Compound & Symmetry & Case & Theory & N(E) within ~0.2 eV of EF [states/eV per atom] & Energy relative to the unstrained structure [meV/atom] & Average in-plane normal stress (+ tensile, − compressive) [GPa] \\
\hline
HfZrIn & P4/nmm & -3.6% biaxial strain in the (110) plane & r²SCAN & 0.734 & 45.94 & -9.615 \\